Calculated properties

HSE06 on r²SCAN geometries run on amorphous InGaZnO4 of low density (4.75 g/cm³), Zn atom (bonded to 3 O; to 4 O without the defect; 2.45 Å from the defect) at an O vacancy holding two H (charge +2; as one H on metal and a hydroxyl; the missing O was bonded to 1 Ga and 2 Zn; nearest metals Ga at 1.8 Å, Zn at 2.5 Å, Zn at 2.8 Å, In at 3.1 Å and Ga at 3.7 Å) (remark: such values missed their lab check; a learned potential made the glass) finished: zinc-67 quadrupolar coupling C_Q = 52.6 MHz